Calculated properties

DFT (PBEsol) run on Fe2Ni5Pt (space group Cmmm) finished: mean atomic volume = 11.3 Å3/atom
r2SCAN meta-GGA run on AlCu6Zr (space group P4/mmm) finished: mean atomic volume = 13.4 Å3/atom
HSEsol run on AsS4Sc4 (space group C2/m) finished: mean atomic volume = 19.7 Å3/atom
vdW-DF-C09 run on Mg4NiSc5 (space group P4/mmm), ε_[001] = -1%, uniaxial finished: mean atomic volume = 21.2 Å3/atom
MACE-MPA-0 (machine-learned potential) run on AgAu3Cu3In (space group P-6m2), under 9 GPa pressure finished: mean atomic volume = 15.4 Å3/atom
HSE06+D3 run on CI2Sc2 (space group R-3m), relaxed from C2/m finished: mean atomic volume = 23.3 Å3/atom
HSE06 hybrid DFT run on As3Cd3Pb2Sb3Sn (space group Cm) finished: mean atomic volume = 32.5 Å3/atom
WC run on CPb2Si (space group R3m) finished: mean atomic volume = 21.6 Å3/atom